Calculated properties

the reaction Mo(CH2CHCH2)Cp(CO)2* → Mo(CH2CHCH2)(CO)2* + (Cp)* on Mo(321) precovered with 10.8 NH per nm², 1.67 nm² cell by harmonic transition-state theory on RPBE//rev-vdW-DF2 (remark: an adsorbed state may be short-lived; it may split as it lands; the path may rise further; only an estimate, as no saddle converged; may be too fast, as any rise to the separated fragments isn't counted; the reactant is unbound in this method, so this means little) -> base-10 logarithm of the forward reaction rate constant in s⁻¹ at 200 °C -17.0, base-10 logarithm of the forward reaction rate constant in s⁻¹ at 300 °C -11.9, base-10 logarithm of the forward reaction rate constant in s⁻¹ at 400 °C -8.3
bare Ni(111) surface, ordered monolayer of the thiol C10H5F17S (R-SH → RS* + ½ H2, R = 1H,1H,2H,2H-perfluorodecyl), 3.21 molecules per nm², 1 per cell by r2SCAN+rVV10 on rev-vdW-DF2 geometries (remark: not checked against measurements; uncertain by about 0.2 μB) -> FM slab spin moment difference, coated minus uncoated -0.2 μB per molecule
clean Ir(111) surface, gain peak (mostly the antisymmetric N-C stretch of CH3 bonded to N) in the infrared difference spectrum (after less before, reacting groups only, field normal to the surface, 20 cm-1 line width) of the step Ti(NMe2)4 → Ti(NMe2)3* + NMe2*, 1.0 nm² cell by r2SCAN+rVV10 (remark: such values missed their lab check in r2SCAN+rVV10; the product may have lower forms) -> harm. freq. 1168 cm^-1
Al 6-mer on clean Si(100) reconstructed p(2×2) with buckled dimers, lowest form found, unreacted with the surface by PBEsol (remark: the same calculation in r2SCAN+rVV10 missed its lab check; the flat form isn't level) -> fragmentation energy, N → 4 + 2 atoms, both fragments adsorbed -0.38 eV
gaseous Si(NHSiMe3), name: (trimethylsilylamido)silicon by binary-encounter-Bethe (BEB) theory on G0W0 levels//ωB97X-D3(BJ) (remark: this method missed its lab check) -> maximum total electron-impact ionization cross section 19.5 Å²
TiTaN2 (I41/amd, No. 141), F_{i} migration, at the highest saddle for diffusion within the (001) plane, F next to 1 Ti and 1 Ta and 2 N, host N displaced off the lattice sites by r²SCAN (remark: the real crystal is probably full of vacancies, unlike this ideal one) -> F Bader charge -0.79 e, F Bader volume 7.7 Å3
amorphous In-Ga-O with In:Ga = 1:1, In atom (bonded to 4 O at 2.05 to 2.13 Å), defect-free, quenched sample 5 by r2SCAN with semicore states (remark: such values missed their lab check, which had only other elements; a learned potential made the glass) -> C_Q(¹¹⁵In) 255 MHz
cubic gallium monoarsenide, V_{Ga}-Si_{Ga} complex, charge 0, spin 1, about C1 symmetry, nucleus: Si with 4 As at 2.36 to 2.40 Å, part of the defect, 6.11 Å from the atom with the most spin by DD-PBE0 on HSE06 geometries (remark: the ground state is unsure; the isotropic part lacks core polarization) -> isotropic part of the ²⁹Si hyperfine tensor -0.96 MHz, silicon-29 dipolar hyperfine coupling constant (A∥ − A_iso)/2 -0.58 MHz